Simulation summary

Cd2ZnTe3 (Cmc21); PBEsol (remark: without LO-TO splitting); highest phonon wavenumber at q = 0 (without LO–TO splitting): 183 1/cm
RuPdO2 (R-3m, rhombohedral); vdW-DF-cx; mean atomic volume: 11.3 Å^3/atom
Pb2SSe (I4_1/amd, tetragonal), at 3 GPa; r2SCAN-L; mean atomic volume: 26.8 Å^3/atom
CrHfAs2 (P-3m1, trigonal), +2% biaxial strain in the (0001) plane; HSE06; magnetic moment per atom: 0.00 μ_B/atom
Pd5InP (P4/mmm, tetragonal), on the lattice of Ni5InP; HSE12+SOC; calculated band gap: 0.00 eV
IrCu2Al (I4/mmm); HSE06 (remark: without LO-TO splitting); highest phonon wavenumber at q = 0 (without LO–TO splitting): 281 1/cm
RbAgGaF6 (C2); PET-MAD-S 1.6 (machine-learned potential); mean atomic volume: 17.9 Å^3/atom
MgAg2SnSe4 (P-42m, tetragonal); r2SCAN; density ρ: 5.113 g cm⁻³; avg. NN distance r_NN: 2.589 Å; lattice parameter along the a axis: 5.933 Å; lattice parameter c: 6.225 Å; mean bond length between the Se site and its 4 nearest neighbours: 2.612 Å